Computed values

triclinic Ni(CO₃)(O₂) [P1]; r²SCAN+U+rVV10; conduction-band mass along the layers: 14 m0; me* (DOS): 15 m0; effective conduction band density of states (300 K): 1.5e+21 cm⁻³; spacing of the two lowest conduction bands in the spin channel of the CBM: 0.15 eV; mh: 4.0 m0; in-plane hole effective mass: 2.7 m0
tetragonal Ti₂TaO₆ [P4₂nm]; r²SCAN+U; E_f: -3.26 eV/atom
HfTi3Fe2 [P4/mmm]; r²SCAN+SOC; orbital moment μL of Fe for spins parallel to the c axis: 0.027 Bohr magnetons; Fe orbital magnetic moment (spin quantization axis along [110]): 0.033 Bohr magnetons
RbTmO2 [R-3m], interstitial Rb, in the growth that favours it most; r²SCAN with HSE06 band edges; formation energy (EF = Eg/2): 4.14 eV
triclinic CuCdCl₄·4H₂O [P1̄]; r²SCAN+rVV10; O a-axis RMS displacement at 298 K: 0.178 angstrom; rms displacement of O along the b axis at 298 K: 0.149 angstrom; √⟨u_c²⟩ of O at 298 K: 0.153 angstrom; H a-axis RMS displacement at 298 K: 0.235 angstrom; rms displacement of H along the b axis at 298 K: 0.215 angstrom; √⟨u_c²⟩ of H at 298 K: 0.231 angstrom
wolframite-type ScTaO4 [P2/c], W on Ta's site, in the growth that favours it most; r²SCAN with HSE06 band edges; E_form at the VBM (q = +1): -3.65 eV; E_form at the VBM (q = 0): 0.55 eV; E_form at the VBM (q = -1): 5.21 eV; E_form at the VBM (q = -2): 10.30 eV; E_form at the VBM (q = -3): 15.43 eV
orthorhombic SrMg₅Ir₂ [Immm]; r²SCAN; EFG Vzz (Ir): -3.77 ×10²¹ V/m²; iridium electric field gradient (EFG) asymmetry parameter: 0.90
tetragonal Ni₉IrGe₂ [P4/mmm]; r²SCAN+SOC; orbital moment μL of Ir for spins parallel to the c axis: 0.128 Bohr magnetons; local orbital moment on Ir for spin quantisation along the a axis: 0.198 Bohr magnetons
monoclinic NaGaH₃BP₂O₁₀ [C2/c], hole carriers; r²SCAN+SOC (remark: The holes are so heavy that they may hop rather than move in bands, which the calculation assumes); peak relaxation-time-normalized power factor at room temperature: 10 ×10¹⁰ W/(m K² s); peak relaxation-time-normalized power factor at 600 K: 12 ×10¹⁰ W/(m K² s); peak relaxation-time-normalized power factor at 900 K: 12 ×10¹⁰ W/(m K² s)
hexagonal Sr₄Nb₂O₉ [P6₃/m], point defect W_{Nb}; r²SCAN with HSE06 band edges; trap level Et − Ev (0/+): 4.11 eV; trap depth Ec − Et (0/+): 1.31 eV; trap level Et − Ev (-/0): 4.46 eV; trap depth Ec − Et (-/0): 0.96 eV
LiV2O5 [Pmn21]; r²SCAN+U; mean-field transition temperature TMF: 73 K
orthorhombic CaIrZn₃ [Cmcm], 193Ir Mössbauer parameters; r²SCAN; Ir quadrupole splitting: -5.88 mm/s; EFG Vzz (Ir): -37.0 ×10²¹ V/m²; iridium electric field gradient (EFG) asymmetry parameter: 0.43
orthorhombic HfP₂ (hafnium diphosphide) [Pnma], CB electrons; HSE06+SOC; thermopower at 600 K for a doping level of 1e+20 cm⁻³: 1 μV/K
triclinic C₁₆H₁₂Mn₃N₂O₁₆ [P1̄]; r²SCAN+SOC; anisotropy constant K: 0.0075 MJ/m³; magnetic anisotropy energy (MAE): 0.0074 meV per magnetic atom
MnAu6Sn [P4/mmm]; r²SCAN+SOC; orbital moment μL of Mn for spins parallel to the c axis: 0.003 Bohr magnetons; local orbital moment on Mn for spin quantisation along the a axis: 0.008 Bohr magnetons
tetragonal VNi₂Ru [P4/mmm]; r²SCAN+SOC; anisotropy constant K: -0.029 MJ/m³; magnetic anisotropy energy (MAE): -0.0021 meV per magnetic atom
monoclinic Ba₂(CN₂)Cl₂ [C2/m], at 300 K; r²SCAN+rVV10; median heat-carrier MFP: 28 nm; κ-weighted median phonon relaxation time: 14 ps
CsAuI2Br [I4/mmm]; r²SCAN+rVV10 shifted to the HSE06 gap; index of refraction at 589 nm: 1.41
amorphous Sr₀.₇Hf₀.₃O₁.₃ on an InGaSb₂ substrate; r²SCAN (remark: a learned potential made the glass; this method failed its lab check); volumetric mass density of the gate dielectric: 5.565 g/cc; ε_inf (insulator): 3.302
tetragonal Mn₄Co₅Ga [P4/mmm]; r²SCAN+SOC; anisotropy constant K: -0.92 MJ/m³; magnetic anisotropy energy (MAE): -0.074 meV per magnetic atom
hexagonal V₂Rh₃Pt₃ [P6̄m2]; r²SCAN+SOC; anisotropy constant K: 2.04 MJ/m³; magnetic anisotropy energy (MAE): 1.4 meV per magnetic atom
La2MgIrO6 [R-3], 193Ir Mössbauer spectrum; r²SCAN; Ir quadrupole splitting: -4.49 mm/s; EFG Vzz (Ir): -26.0 ×10²¹ V/m²; iridium electric field gradient (EFG) asymmetry parameter: 0.87
hexagonal BaPt₂In [P6₃/mmc]; r²SCAN; visible light transmittance of a 10 nm film: 43 %
tetragonal CrNi₁₄Ge [P4/mmm]; r²SCAN+SOC; orbital moment μL of Cr for spins parallel to the c axis: 0.003 Bohr magnetons; local orbital moment on Cr for spin quantisation along the a axis: 0.007 Bohr magnetons
monolayer lead iodide stacked on monolayer molybdenum diselenide; r²SCAN+rVV10 with HSE06 band edges; conduction-band edge of PbI₂ above that of MoSe₂: -0.514 eV
cubic NiPS [P2₁3]; r²SCAN; d(log moment)/d(log volume): 2.34; bulk modulus (K): 121 GPa
rhombohedral Mn₃RuS₆ [R3̄]; r²SCAN+SOC; anisotropy constant K: -0.70 MJ/m³; magnetic anisotropy energy (MAE): -0.25 meV per magnetic atom
monoclinic VNi₃Rh [Cm]; r²SCAN+SOC; orbital moment of V with magnetisation in the [0.28 0 1] direction: -0.009 Bohr magnetons; orbital moment of Rh with magnetisation in the [0.28 0 1] direction: 0.018 Bohr magnetons; V orbital magnetic moment (spin quantization axis along b): -0.009 Bohr magnetons; Rh orbital magnetic moment (spin quantization axis along b): 0.018 Bohr magnetons
La3FeInS7 [P63]; r²SCAN; mean-field transition temperature TMF: 198 K; paramagnetic Curie temperature θp: -201 K; spin wave (SW) bandwidth WSW: 26 meV; maximum magnon velocity v_max: 13 km s⁻¹; minimum spin-wave velocity: 0.56 km s⁻¹
tetragonal LaMnCoC₂ [I4̄m2]; r²SCAN; maximum magnon velocity v_max: 33 km s⁻¹
Cs3MnH5 [I4/mcm]; r²SCAN+SOC; anisotropy constant K: 0.027 MJ/m³; magnetic anisotropy energy (MAE): 0.037 meV per magnetic atom
LaIrGe [Pnma], 193Ir Mössbauer spectrum; r²SCAN; Ir quadrupole splitting: 4.08 mm/s; EFG Vzz (Ir): 26.4 ×10²¹ V/m²; iridium electric field gradient (EFG) asymmetry parameter: 0.08